{"formula": "AlCu2InPd2Zr2", "sg": "P-4m2", "xc": "DFT-r2SCAN", "minimum palladium–aluminum bond distance d_min [Å]": 2.71, "minimum zirconium–palladium bond distance d_min [Å]": 2.71, "minimum zirconium–copper bond distance d_min [Å]": 2.72, "minimum copper–indium bond distance d_min [Å]": 2.83}